Crystal  Symmetry  System  Functional  DOS within ~0.4 eV of E_F [states/eV per atom]
Ta4W5  I4/mmm  vanadium-for-W substitution (next to 8 W), on 1 of 15 sublattice sites  HSE06 hybrid DFT  0.635
HfZr3  Pmm2  -  HSE06 hybrid DFT  0.682